- Co₅Fe₂Ni (I4/mmm): PBEsol+DMFT largest lasting moment of a d shell in the paramagnet 1.910 μB, largest instantaneous moment of a d shell 2.418 μB
- caesium lead triiodide (Cmcm): HSE06@PBE calculated band gap 2.99 eV
- TaPd3Si5 (Imm2): r²SCAN volume 16.6 Å³/atom
- GePb₄Te₅ (I4): LDA calculated band gap 0.87 eV
- chromium(VI) fluoride (R3̄), at 4 GPa: rev-vdW-DF2 calculated smallest direct gap 1.757 eV
- CuMg₃RhY₃Zn (P6̄2c): GGA-PBEsol volume 20.7 Å³/atom
- Al₃CuIr₄ (Pmmm), at 1.5 GPa: r²SCAN density of states within about 0.2 eV of the Fermi level 0.364 states/eV per atom
- YScN2 (C2), +1% biaxial strain in the (010) plane: vdW-DF-cx (remark: doubtful: the gap is so narrow that the bands may be crossed or inverted) calculated smallest direct gap 0.617 eV
- AlO₆ScZn₃ (R3m): AM05 (remark: doubtful: it includes the strain energy of another functional's geometry) formation energy -2.30 eV/atom
- IrMnMoTa (P4̄3m): GGA-PBEsol transverse speed of sound in a polycrystal 2.481 km/s, elastic Debye temperature 337.9 K
- CGe₂Si₂ (Imm2), -1.2% biaxial strain in the (100) plane: GGA-PBEsol calculated band gap 0.00 eV
- HfSnW₂ (P2₁/m): r²SCAN density of states within about 0.2 eV of the Fermi level 0.494 states/eV per atom